Simulation summary

1. isolated neutral Mo–Ir diatomic system, lowest-energy spin-unrestricted solution found: scalar-relativistic CCSD(T) (remark: unlike r2SCAN's) net number of unpaired spins (0.45 Å apart) 5
2. isolated neutral N–Ti diatomic system, lowest-energy spin-unrestricted solution found: scalar-relativistic ωB97M-V (remark: unlike r2SCAN's) net number of unpaired spins (0.45 Å apart) 1, net number of unpaired spins (0.8 Å apart) 1
3. an isolated pair of neutral Na and Lu atoms, lowest electronic state found, spin-unrestricted: scalar-relativistic r²SCAN net number of unpaired spins (0.6 Å apart) 0.00, net number of unpaired spins (0.7 Å apart) 2, net number of unpaired spins (1.4 Å apart) 2, net number of unpaired spins (1.5 Å apart) 2, net number of unpaired spins (1.6 Å apart) 2, net number of unpaired spins (1.8 Å apart) 2
4. an isolated pair of neutral Tl atoms, lowest electronic state found, spin-unrestricted: scalar-relativistic r²SCAN net number of unpaired spins (0.45 Å apart) 0.00, net number of unpaired spins (0.5 Å apart) 0.00, net number of unpaired spins (0.7 Å apart) 0.00, net number of unpaired spins (0.8 Å apart) 0.00, net number of unpaired spins (0.9 Å apart) 0.00, net number of unpaired spins (1 Å apart) 0.00